Formula; Space group; System; Functional; Remark; Mean in-plane stress (negative in compression) [GPa]
In3AlN3As; No. 6; -2.4% biaxial strain in the (100) plane; PBEsol; doubtful: the k-mesh, or the interpolation on it, may be too coarse; -5.507
CaPdBN; No. 129; +2% biaxial strain in the (110) plane; HSE06; -; 4.941
Pd5PbAs; No. 123; -1.6% biaxial strain in the (001) plane; r2SCAN; -; -3.405
Na2CuSbS4; No. 38; +3% biaxial strain in the (001) plane; PBEsol; -; 0.886
Ge5C7; No. 8; -1.2% biaxial strain in the (001) plane; PBEsol; -; -2.916
AgCdGaTe2Se; No. 9; +3% biaxial strain in the (100) plane, other dimensions held; PBEsol; -; 2.998
UFe4Si4; No. 87; +2.4% biaxial strain in the (001) plane; PBEsol; "not the ground state; doubtful"; 5.091
L10 CoPt; -; +4.5% biaxial strain in the (001) plane, other dimensions held; PBEsol; -; 19.94